First-principles data

Task: estimate the B3LYP-D4/C-PCM with no outer waters result for [PtCl2(OH)2]²⁻(aq) (square-planar coordination, spin singlet).
Answer: Pt–Cl bond length 2.367 Å and Pt–O(hydroxide) bond distance 2.037 Å